Simulation summary

HISS run on Fr2SnI4, (100) film, about 9 Å thick (on the ordered crystal's own axes), with Cl for the outermost I finished: ionization potential = 5.0 eV